Calculated properties

At the HSE06 level, InGa₂N₂As (P3m1) ((101̄0) plane strained biaxially by +1.2%) shows an average volume per atom of 16.4 Å³/atom.

At the LDA level, Ag₂ZnSnS₄ (I4̄2m) shows an average volume per atom of 21.5 Å³/atom.

According to LDA, BaSbAs (Amm2) (under 4.5 GPa) has an average volume per atom of 27.6 Å³/atom.

At the AM05 level, Y₂NBi (P4/nmm) ((110) plane strained biaxially by -1%) shows an average volume per atom of 22.4 Å³/atom.

At the r2SCAN level, Ag₂CdZrS₄ (I4̄2m) ((100) plane strained biaxially by -1.5%) shows an average volume per atom of 24.4 Å³/atom.

At the PBEsol level, Ba₂CoO₃ (Immm) shows an average volume per atom of 16.1 Å³/atom.

At the HSE06 level, Ag2CuRu (P4mm) shows an average volume per atom of 15.0 Å³/atom.

At the TM level, B₂AsSb (R3m) ((0001) plane strained biaxially by +0.8%) shows an average volume per atom of 15.8 Å³/atom.

According to LDA, ScInAlN3 (P3m1) (-2.25% uniaxial strain along [1-100]) has an average volume per atom of 10.4 Å³/atom.

At the r2SCAN level, Sr₂PdO₄ (Cmmm) shows an average volume per atom of 16.7 Å³/atom.

At the MS2 level, Cs₃SO₄F (P4̄3m) shows an average volume per atom of 23.3 Å³/atom.

At the MACE-MPA-0 (machine-learned potential) level, Y₄Te₃Se₄ (C2/m) shows an average volume per atom of 30.4 Å³/atom.